DFT results

We ran r2SCAN meta-GGA on Mg2Sn3O8 (magnesium tin oxide) [C2/m, #12] (in the Mg2Ru3O8 lattice) and found that its shear modulus (Hill average) is 36.09 GPa, its Young's modulus (Hill average) is 102.5 GPa, its Poisson's ratio (Hill average) is 0.420, its longitudinal speed of sound in a polycrystal is 6.458 km/s and its transverse speed of sound in a polycrystal is 2.404 km/s. We ran r2SCAN meta-GGA on the Sr-Ca-Au-Sn compound SrCaAu4Sn4 [P4mm, #99] (remark: doubtful: the k-mesh, or the interpolation on it, may be too coarse) and found that its density of states within about 0.2 eV of the Fermi level is 0.383 states/eV per atom.